Computed values

gas-phase dissociation TiF4(AsH3)⁺ (in loosely held pieces) → TiF4 + AsH3⁺ by ωB97M-V//ωB97X-D3(BJ) (remark: not checked against measurements) => dissociation energy at 0 K 0.34 eV
Al(CH3CH(CH2)CH3)2Cp adsorbed on Al/Sc-terminated Al3Sc(111) by detailed balance with unit sticking on optB88-vdW//rev-vdW-DF2 (remark: the same calculation in rev-vdW-DF2 missed its lab check on binding energies) => desorption rate constant at 200 °C, log10(k/s⁻¹) 1.9, desorption rate constant at 300 °C, log10(k/s⁻¹) 4.9, desorption rate constant at 400 °C, log10(k/s⁻¹) 7.0
Rh (Fm-3m, no. 225), free-standing 0.66 nm thick (111) film, thickness: 3 atomic layers, top-side adsorbate: ordered F at 8 atoms/nm², temperature: 300 K, transport direction: [1-21] by r²SCAN (remark: not checked against measurements) => G_ball/W 13.9 G₀/nm, area-specific ballistic conductance G_bal/A 1.63 ×10¹⁵ S/m², ratio of ballistic conductance per cross-sectional area to that of the bulk 0.707, fraction of bulk conductivity at the same constant scattering time 0.501, ballistic conductance relative to the clean film along the same crystal direction 0.809
Al3Ta (110) surface (I4/mmm, no. 139), outer planes as cut: AlTa/Al2/AlTa/Al2 at depths of 0.0/1.4/2.7/4.1 Å, axes: 3.8 × 3.8 × 8.6 Å by rev-vdW-DF2 (remark: not checked against measurements) => γ_surf (at mid-range chemical potentials) 2.77 J/m^2, γ_surf (Al-poor limit) 2.65 J/m^2, γ_surf (Al-rich limit) 2.90 J/m^2
short-circuited Cr(001)/PbTiO3(001)/Cr(001) capacitor with a tetragonal P4mm film, tFE = 17 cation layers, PbO-terminated, BCC Cr strained to the ferroelectric's lattice, sharp interfaces, single domain by RPBE on r2SCAN+rVV10 geometries (remark: the same calculation in r2SCAN+rVV10 missed its lab check; carriers spilled into the film in r2SCAN+rVV10, so barriers and fields reflect a pinned band edge, not the interface; includes any change in the interface's bonding) => Φn(P away from electrode) − Φn(P toward electrode) -0.15 eV
NiAl (Pm-3m, no. 221), Pt diffusion via vacancies, Al-site species + V_Al pair, chemical-potential range cut off by elemental precipitation or spontaneous vacancies, stability against other compounds not imposed by optB86b-vdW on r2SCAN geometries (remark: the same calculation in r2SCAN missed its lab check; an upper bound; diffusion in real samples may be far faster) => activation energy of diffusion with equilibrium vacancies, Ni-rich 2.59 eV, activation energy of diffusion with equilibrium vacancies, Al-rich 3.66 eV
reaction 8/3 RuAl(s) + RuO4(g) → 4/3 Al2O3(s) + 11/3 Ru(s) by r2SCAN+rVV10//rev-vdW-DF2 (remark: this method missed its lab check, putting depositions too far uphill) => ΔE_rxn (electronic) -15.98 eV, reaction Gibbs energy at 200 °C with all gaseous species at partial pressures of 1 bar -14.67 eV, reaction Gibbs energy at 300 °C with all gaseous species at partial pressures of 1 bar -14.41 eV, reaction Gibbs energy at 400 °C with all gaseous species at partial pressures of 1 bar -14.16 eV
reaction B2* → 2 B* on Al-terminated γ-TiAl(110) by optB88-vdW//rev-vdW-DF2 (remark: the same calculation in rev-vdW-DF2 missed its lab check; the saddle has no imaginary mode on a rigid slab; the barrier may be too low, as DFT didn't follow the whole path) => reaction barrier measured from the adsorbed reactant 1.52 eV
a-InGaZnO4, Ga atom (neighbours O at 1.84, 1.90, 1.96, 2.00 and 2.07 Å; nearest metal Zn at 2.94 Å; 2.48 Å from the defect) at interstitial H (charge +1; as a hydroxyl; nearest metals Ga at 2.5 Å, Zn at 2.6 Å, Zn at 2.7 Å, In at 2.7 Å and Zn at 3.1 Å) by r²SCAN (remark: not checked against measurements; a learned potential made the glass; without the cell's charged background, about 0.2 eV higher per unit of positive charge; with the core hole its sign may differ) => Ga 1s binding energy shift in the initial-state approximation, relative to the Ga mean in the pristine film 0.18 eV, defect-induced initial-state shift in the Ga 1s binding energy of the same atom 0.36 eV
EtOH adsorbed on hydroxylated α-Al2O3(0001), with 15.3 bridging OH per nm², molecularly adsorbed at 0.73 per nm² by r2SCAN+rVV10 (remark: not checked against measurements) => ΔE_ads (negative means binding) -0.78 eV
180° domain boundary on (11-20) in wurtzite InN, armchair inversion domain wall, biaxial strain of -4% normal to the polar axis by HSE06 on r2SCAN+rVV10 geometries (remark: not checked against measurements) => σDW 289.5 mJ/m², DW migration barrier (whole wall, one step) 321.8 mJ/m²
α-quartz SiO2, Ga incorporated on the Si sublattice neighboring N incorporated on the O sublattice, charge -1, spin 1/2, about C1 symmetry, nucleus: O with 2 Si at 1.60 to 1.63 Å, 2.81 Å from the atom with the most spin by r2SCAN on HSE06 geometries (remark: in a test radical the isotropic part was over 25% off the all-electron value) => isotropic ¹⁷O HFCC 1.26 MHz, ¹⁷O dipolar hyperfine coupling T (A∥ = a_iso + 2T) -1.42 MHz
amorphous indium gallium zinc oxide with an atomic ratio of In:Ga:Zn = 1:4:1, O atom (bonded to 3 Ga at 1.84 to 1.95 Å), defect-free, melt-quenched sample 2 by HSE06 on r2SCAN geometries (remark: such values missed their lab check; a learned potential made the glass) => ¹⁷O C_Q 6.09 MHz
wurtzite Al0.75Sc0.25N co-doped with Mg (4.17% of cation sites) and Hf (4.17% of cation sites), zero pressure, one Al32Sc12Hf2Mg2N48 SQS by r²SCAN => static relative permittivity εr normal to c at constant strain 9.32, static relative permittivity εr along c at constant strain 12.64
non-crystalline Si3N4 with 4.3 surface NH2 and 4.3 surface NH per square nanometer, reaction N-H* + MoF6 → N-MoF5* + HF at a full inhibitor layer of acetic acid (bound by AcOH + NH2* → C2H3O2* + NH3; 4.3 per nm²), less one molecule per cell,, 1.16 nm² supercell by r2SCAN+rVV10 (remark: one patch of a glass that a learned potential made; the slab has a lower form) => net Bader charge of the reacting H atom at the TS 0.62 e, net Bader charge of the reacting Mo atom at the TS 3.06 e, net Bader charge of the reacting F atom at the TS -0.70 e
hydroxylated monoclinic ZrO2(-111), with 4.5 bridging OH per nm², tetrakis(dimethylamido)hafnium adsorbed, 1.33 nm² cell by ωB97M-V//r2SCAN+rVV10 (remark: not checked against measurements; includes a rearrangement of the surface) => ΔE_ads for the molecularly adsorbed state (negative = stable) -3.26 eV
amorphous indium gallium zinc oxide with an atomic ratio of In:Ga:Zn = 1:1:2, O atom (bonded to 1 In and 2 Zn; 3.10 Å from the defect) at an O vacancy holding two H (charge 0; as two H on metals; the missing O was bonded to 2 In and 2 Zn; nearest metals Zn at 1.8 Å, In at 2.2 Å, In at 2.4 Å, Zn at 3.0 Å and Ga at 3.4 Å) by r²SCAN (remark: not checked against measurements; a learned potential made the glass; with the core hole its sign may differ) => O 1s binding energy shift in the initial-state approximation, relative to the O mean in the pristine film -0.68 eV, defect-induced initial-state shift in the O 1s binding energy of the same atom -0.01 eV
(110)-oriented TiO2/SnO2 superlattice in the rutile structure, alternating 2 and 1 cation planes, zero stress by LDA (remark: not checked against measurements; the rutile cell can't hold a distortion that may lower it) => total energy minus that of 0.667 rutile TiO2 and 0.333 rutile SnO2 combined 102.4 meV per formula unit
formation of HF and Si(OH)(OSiH3)3 from SiF(OSiH3)3 and H2O in aqueous solution, pure water as a continuum only, non-dissociated solutes at 1 mol/L by LC-ωPBE-D3(BJ)/SMD//B3LYP-D4 (remark: checked against only a few measurements; the continuum hydrates HF too weakly) => Gibbs free energy of reaction at 25 °C 30.3 kJ/mol
amorphous indium gallium zinc oxide with an atomic ratio of In:Ga:Zn = 2:2:1, Ga atom (bonded to 4 O at 1.81 to 1.89 Å), defect-free, melt-quenched sample 4 by r2SCAN with semicore states (remark: such values missed their lab check; a learned potential made the glass) => ⁷¹Ga quadrupole coupling C_Q (eQV_zz/h) 20.4 MHz
CH2C(O)CHCO + O → CHC(O)CHCO + OH reaction with all species adsorbed on Ru(10-11) by harmonic transition-state theory on r2SCAN+rVV10//rev-vdW-DF2 (remark: the same calculation in rev-vdW-DF2 missed its lab check on barriers) => log10(kf/s⁻¹) at 200 °C, per site at unit coverages -4.7, log10(kf/s⁻¹) at 300 °C, per site at unit coverages -1.6, log10(kf/s⁻¹) at 400 °C, per site at unit coverages 0.6, log10 of the reverse rate constant in s⁻¹ at 300 °C, per site at unit coverages 3.6
cyclo[CH(O)CHCHCHCH] adsorbed on Ir(211) by rev-vdW-DF2 => minimum bond length from adsorbed-species oxygen to surface iridium 2.00 Å, minimum bond length from adsorbed-species carbon to surface iridium 2.13 Å, d_O–C of the adsorbed species 1.41 Å, r_max(C–C), adsorbate-internal bonds 1.54 Å
the gas-phase reaction Al(EtCp)(CH3)2 → Al(cyclo[C(CH2)CHCHCHCH])(CH3)2 + CH3 by ωB97M-V//PBE0-D3(BJ) in PySCF (remark: not checked against measurements) => 298 K enthalpy of reaction 319.3 kJ/mol
adsorbate-free (111) surface of CoSi2 with Si/Co/Si as its top three atomic layers, surface Si atom (bonded to 3 Co and 3 Si, and to O of the adsorbate; 0.1 Å below the adsorbate-free surface's top heavy atom) beside intact adsorbed acetic acid, surface coverage 0.91 nm⁻² by RPBE ΔSCF on r2SCAN+rVV10 geometries (remark: its lab check passed, but had no case like this; at best metastable, as a reacted form is lower) => Si 2p3/2 core-level binding energy relative to EF (calibrated against one experimental peak) 99.80 eV, ΔEB(Si 2p3/2) relative to the substrate line 0.30 eV